Simulation summary

According to HSE06 hybrid DFT, ZnCaSrN2 (I4mm) has a bulk modulus of 77 GPa.
At the DFT (PBEsol) level, Ga3Mn3PtPd2Ba3 (Cm) shows a formation energy of -0.30 eV per atom.
At the r2SCAN meta-GGA level, a (110)-oriented Sc2SbTe surface (P4/mmm) (8.7 Å thick) shows a work function of 3.47 eV.
According to r2SCAN meta-GGA, Co3SnGe2 (P6/mmm) has a lattice constant a of 5.121 Å and a lattice constant c of 3.778 Å.